Within DD-PBE0 on HSE06 geometries, a pair made of a scandium atom occupying a magnesium lattice site and a gallium atom occupying a magnesium lattice site in rock-salt MgO (charge +1, spin 1/2, about C2v symmetry, nucleus: Mg with 6 O at 2.07 to 2.11 Å, 4.24 Å from the atom with the most spin, mean of 2 alike) (remark: this charge is never the stable one; the isotropic part lacks core polarization) is found to have a ²⁵Mg isotropic hyperfine coupling constant of -5.63 MHz and an axial component b of the ²⁵Mg hyperfine tensor (A∥ = A_iso + 2b) of -0.33 MHz.